We ran rev-vdW-DF2//r2SCAN+rVV10 on the reaction AlMe3 → AlMe2* + Me* (AlMe3 = trimethylaluminium) at a full inhibitor layer of bis(dimethylamino)dimethylsilane (bound by SiMe2(NMe2)2 → SiC6H17N2* + ½ H2; 1.9 per nm²), less one molecule per cell, on pristine Ru(0001) (supercell area of 1.57 nm²) (remark: not checked against measurements) and found that its reaction energy with the products still adsorbed, referenced to the separated reactants is -2.07 eV.